DFT results

Formula & Symmetry & Case & Method & Density of states within about 0.4 eV of the Fermi level [states/eV per atom] \\
\hline
Pt4S3Se7Ti & P3m1 & I(S) (site 1 of 3), site fraction 1/9 & BEEF-vdW & 0.304 \\